MoOI(ads) on Mo(111) was studied in RPBE//rev-vdW-DF2 (remark: the same calculation in rev-vdW-DF2 missed its lab check), where its energy of adsorption (negative = exothermic) equals -5.90 eV and its E_f (vs. Mo(s), HI(g), H2O(g), H2(g)) equals -3.19 eV.

EtI adsorbed on 4H-SiC(0001), with one OH on each top Si atom (coverage 1.02 per nm², intact) was studied in rev-vdW-DF2//r2SCAN+rVV10 (remark: not checked against measurements; an idealized termination), where its adsorption energy, defined as E(adsorbate/surface) − E(surface) − E(free adsorbate) equals -0.32 eV.